Computed values

## bare (110)-oriented tungsten surface, surface W atom (bonded to 10 W, and to C of the adsorbate; 0.1 Å above the adsorbate-free surface's top heavy atom) beside intact adsorbed MeCHO, adsorbate coverage of 0.88 per nm²
r²SCAN+rVV10 results
shortest bond length W-W: 2.73 Å
longest bond length W-W: 3.18 Å
bond length W-C (to the adsorbate): 2.44 Å